Simulation summary

1. indium gallium selenide InGaSe2, 2D sheet, in-plane ε_xx = ε_yy = +0.75%: optB86b-vdW (remark: doubtful) ionization energy 5.97 eV
2. GaInSeTe, 2D sheet, in-plane ε_xx = ε_yy = -1.2%: LDA (remark: doubtful) ionization energy 4.91 eV
3. germanium monoselenide, 2D sheet: PBEsol ionization energy 4.30 eV
4. lead monoxide, 2D sheet: PBE ionization energy 4.43 eV
5. Mo3Se2S4, 2D sheet: PBEsol ionization energy 5.74 eV
6. InBiSeTe2, 2D sheet: r²SCAN+D3(BJ) (remark: doubtful) ionization energy 5.31 eV
7. MoSeTe, sheet: PBE (remark: doubtful) ionization energy 5.50 eV
8. PtZrTiS6, sheet, +0.75% biaxial strain in its plane: r2SCAN ionization energy 6.54 eV